Simulation summary

| Formula | Case | Theory | Remark | Result |
|---|---|---|---|---|
| dimerized Si(100)-(2×1) with one terminal Si-F bond per dimer atom | etch step (*Si)CF3 + HF(g) → *SiF + CHF3(g) (HF breaking the last C-Si back bond; once the site has reacted with 2 F2; C in place of the reacting Si atom), 1.18 nm² slab model | transition-state theory on HSE06-D3(BJ)//r2SCAN+rVV10 with a CCSD(T) cluster correction | r2SCAN+rVV10 missed its lab check on barriers | log10 of the rate of crossing the barrier in s⁻¹ (from the gas at 1 Torr, per free site, 25 °C) -29.5; log10 of the rate of crossing the barrier in s⁻¹ (from the gas at 1 Torr, per free site, 250 °C) -15.4; log10 of the rate of crossing the barrier in s⁻¹ (from the gas at 1 Torr, per free site, 600 °C) -7.8; log10 of the rate constant of crossing the barrier in s⁻¹ (from the adsorbed state, 25 °C) -23.4; log10 of the rate constant of crossing the barrier in s⁻¹ (from the adsorbed state, 250 °C) -7.9 |
| α-cristobalite SiO2(101) with 4.9 × 10¹⁴ F atoms per cm² | etch step (*O)SiF3 + H(g) → *O• + SiHF3(g) (H• breaking the last Si-O back bond, from the Si side; once the site has reacted with 2 HF), A = 1.63 nm² per surface cell | transition-state theory on HSE06-D3(BJ)//r2SCAN+rVV10 with a CCSD(T) cluster correction | this method missed its lab check on barriers; semilocal DFT tends to lower or remove radicals' barriers | log10 of the rate of crossing the barrier in s⁻¹ (from the gas at 1 Torr, per free site, 25 °C) -42.6; log10 of the rate of crossing the barrier in s⁻¹ (from the gas at 1 Torr, per free site, 250 °C) -22.2; log10 of the rate of crossing the barrier in s⁻¹ (from the gas at 1 Torr, per free site, 600 °C) -11.4 |
| chlorine-covered silicon (001) 2×1 surface | reaction H(g) + Cl* → HCl(g) (abstraction by a radical) at a surface Ge atom next to Si, lateral cell area of 2.36 nm² | transition-state theory on RPBE//r2SCAN+rVV10 | r2SCAN+rVV10 missed its lab check on barriers | log10 of the rate of crossing the barrier in s⁻¹ (from the gas at 1 Torr, per free site, 400 °C) 5.0; log10 of the rate of crossing the barrier in s⁻¹ (from the gas at 1 Torr, per free site, 600 °C) 5.2; log10 of the rate of crossing the barrier in s⁻¹ (from the gas at 1 Torr, per free site, 800 °C) 5.4 |
| dimerized Ge(100)-(2×1) with one terminal Ge-Cl bond per dimer atom | etch step (*Ge)2(*GeCl)GeCl + Br2(g) → (*Ge)2GeBrCl + *GeBrCl (Br2 breaking the Ge-Ge dimer bond), 1.28 nm² slab model | transition-state theory on HSE06-D3(BJ)//r2SCAN+rVV10 | r2SCAN+rVV10 missed its lab check on barriers; a lower path may exist | log10 of the rate of crossing the barrier in s⁻¹ (from the gas at 1 Torr, per free site, 25 °C) -2.4; log10 of the rate of crossing the barrier in s⁻¹ (from the gas at 1 Torr, per free site, 250 °C) -0.5; log10 of the rate of crossing the barrier in s⁻¹ (from the gas at 1 Torr, per free site, 600 °C) 0.6; log10 of the rate constant of crossing the barrier in s⁻¹ (from the adsorbed state, 25 °C) 4.1; log10 of the rate constant of crossing the barrier in s⁻¹ (from the adsorbed state, 250 °C) 7.5; log10 of the rate constant of crossing the barrier in s⁻¹ (from the adsorbed state, 600 °C) 9.3 |
| otherwise H-covered 4H-SiC(0001) with bilayer steps | reaction SiCl3CH3(g) → SiCl2CH3* + Cl* (dissociative adsorption) at two neighbouring atoms of a step's edge (bare C and bare C), 2.62 nm² cell | transition-state theory on RPBE//r2SCAN+rVV10 | r2SCAN+rVV10 missed its lab check on barriers; a spin crossing wasn't calculated; the saddle may be that of another motion | log10 of the rate of crossing the barrier in s⁻¹ (from the gas at 1 Torr, per free site, 1100 °C) -7.3; log10 of the rate of crossing the barrier in s⁻¹ (from the gas at 1 Torr, per free site, 1350 °C) -6.1; log10 of the rate of crossing the barrier in s⁻¹ (from the gas at 1 Torr, per free site, 1600 °C) -5.1 |